First-principles data

Within HSE06-D3(BJ)//r²SCAN+rVV10, the reaction O-H* + O-SiCl3* → (O)2SiCl2* + HCl (later ligand exchange; following O-H* + SiCl4 → O-SiCl3* + HCl; the grafted Si is bonded to one O of the surface) on α-cristobalite SiO2(101) with 4.9 single silanols per nm² (1.63 nm² cell) (remark: r2SCAN+rVV10 missed its lab check on barriers) is found to have an energy barrier of 1.50 eV and a reverse barrier from the adsorbed products of 1.52 eV.